First-principles data

Calculations on Na on Al's site in AlSb (F-43m) (charge -2, no free-carrier scattering) with r2SCAN + T-matrix and Boltzmann transport (remark: this method missed its lab check on dopants that give free carriers; the defect's scattering is probably a little low) yield a concentration of defects at which the phonon thermal conductivity at room temperature falls by 10% of 1.7e+18 per cm³ and a concentration of defects at which the phonon thermal conductivity at room temperature falls by 50% of 2.6e+19 per cm³.

With r2SCAN + T-matrix and Boltzmann transport, we obtain for the Cl_i defect in cubic boron monoarsenide (F-43m, no. 216) (charge +1, no free-carrier scattering) (remark: this method missed its lab check on dopants that give free carriers; rough, as an atom is too loosely held to be harmonic) a concentration of defects at which the phonon thermal conductivity at room temperature falls by 10% of 5.2e+17 per cm³ and a concentration of defects at which the phonon thermal conductivity at room temperature falls by 50% of 5.5e+18 per cm³.

Calculations on the Pt_i defect in zinc blende indium monophosphide (neutral) with r2SCAN + T-matrix and Boltzmann transport (remark: this method missed its lab check; rough, as an atom is too loosely held to be harmonic) yield a concentration of defects at which the phonon thermal conductivity at room temperature falls by 10% of 4.8e+17 per cm³ and a concentration of defects at which the phonon thermal conductivity at room temperature falls by 50% of 9.3e+18 per cm³.

Calculations on the B_i defect in wurtzite zinc monoxide (P63mc, no. 186) (charge +3, no free-carrier scattering, averaged over directions) with HSE06 (partly with r2SCAN force constants) + T-matrix and Boltzmann transport (remark: the same calculation in r2SCAN missed its lab check on dopants that give free carriers; the defect's scattering is probably a little low; rough, as an atom is too loosely held to be harmonic) yield a concentration of defects at which the phonon thermal conductivity at room temperature falls by 10% of 2.6e+18 per cm³ and a concentration of defects at which the phonon thermal conductivity at room temperature falls by 50% of 3.9e+19 per cm³.

Calculations on Cr on Mg's site in MgO (Fm-3m) (neutral, 4 unpaired electrons) with r2SCAN + T-matrix and Boltzmann transport (remark: this method missed its lab check; leaves out scattering by the defect's spin or reorientation; may not be converged in the phonon mesh) yield a concentration of defects at which the phonon thermal conductivity at room temperature falls by 10% of 2.5e+19 per cm³ and a concentration of defects at which the phonon thermal conductivity at room temperature falls by 50% of 5.2e+20 per cm³.

With PBEsol (partly with r2SCAN force constants) + T-matrix and Boltzmann transport, we obtain for La on Sn's site in rutile SnO2 (P42/mnm) (charge -1, no free-carrier scattering, averaged over directions) (remark: the same calculation in r2SCAN missed its lab check on dopants that give free carriers; the defect's scattering is probably a little low) a concentration of defects at which the phonon thermal conductivity at room temperature falls by 10% of 1.8e+19 per cm³ and a concentration of defects at which the phonon thermal conductivity at room temperature falls by 50% of 2.4e+20 per cm³.

Calculations on the Sr_Ga defect in rhombohedral IGZO (ZnInGaO4) (R3m, no. 160) (ordered model, charge -1, no free-carrier scattering, averaged over directions) with r2SCAN + T-matrix and Boltzmann transport (remark: this method missed its lab check on dopants that give free carriers; the defect's scattering is probably a little low; the real, disordered material conducts heat much less well) yield a concentration of defects at which the phonon thermal conductivity at room temperature falls by 10% of 2.3e+19 per cm³ and a concentration of defects at which the phonon thermal conductivity at room temperature falls by 50% of 6.4e+20 per cm³.

With r2SCAN + T-matrix and Boltzmann transport, we obtain for the W_C defect in 4H-carborundum (4H polytype, hexagonal (h) C site, charge +2, W relaxed off the site, like an interstitial beside a vacancy, no free-carrier scattering, averaged over directions) (remark: this method missed its lab check on dopants that give free carriers; the defect's scattering is probably a little low) a concentration of defects at which the phonon thermal conductivity at room temperature falls by 10% of 6.8e+17 per cm³ and a concentration of defects at which the phonon thermal conductivity at room temperature falls by 50% of 1.2e+19 per cm³.

With PBEsol (partly with r2SCAN force constants) + T-matrix and Boltzmann transport, we obtain for the Se_Si defect in diamond cubic elemental silicon (Fd-3m, no. 227) (neutral) (remark: the same calculation in r2SCAN missed its lab check; rough, as its electronic state depends on the k-points; the force constants are rough; sensitive to a small gap between the defect's levels) a concentration of defects at which the phonon thermal conductivity at room temperature falls by 10% of 3.5e+18 per cm³ and a concentration of defects at which the phonon thermal conductivity at room temperature falls by 50% of 7.1e+19 per cm³.